Simulation summary

With PBEsol, we obtain for a silicon substitutional on germanium in CdSnGeO4 (space group Pmc2_1) (on 1 of 4 sublattice sites) a substitution energy E_sub of -0.90 eV.